- intragranular diffusion of In in bulk Cu: PBEsol (remark: the same calculation in r2SCAN missed its lab check) energy difference between substitutional In and the most stable state of In there 0.00 eV, energy of the In–vacancy complex on Cu sites above the most stable In configuration there 0.96 eV